First-principles data

formula & case & method & remark & log10 of the net rate per site in s⁻¹, ignoring competing reactions (150 °C) & log10 of the net rate per site in s⁻¹, ignoring competing reactions (250 °C) & log10 of the net rate per site in s⁻¹, ignoring competing reactions (350 °C) \\
\hline
amorphous HfO2 surface with an OH density of 6.7 nm⁻² & reaction [C6H6N]* + LaCp3 → C5H5* + [C6H6N]La(C5H5)2 (LaCp3 = tris(cyclopentadienyl)lanthanum) at a full inhibitor layer of aniline (bound by aniline + OH* → C6H6N* + H2O; 4.2 per nm²), cell footprint 1.19 nm², gas pressure set to 10 Pa & transition-state theory on r2SCAN+rVV10 & not checked against measurements; from a constrained structure, not a true saddle; one patch of a glass that a learned potential made; the constraint may raise the top; with estimated vibrations & -18.7 & -15.5 & -13.3 \\